## neutral complex [Zr(C3H7NO2)(OH)4(H2O)] in water, distorted octahedral, singlet, ligand bound by 1 carboxyl O, protonated at amine N; ligand, in any protonation state: β-alaninate
B3LYP-D4/C-PCM with no outer waters results
Zr-O(carboxy) bond length: 2.201 Å
minimum Zr–OH bond distance: 2.027 Å
maximum Zr–OH bond distance: 2.111 Å
distance between zirconium and the coordinated water oxygen: 2.375 Å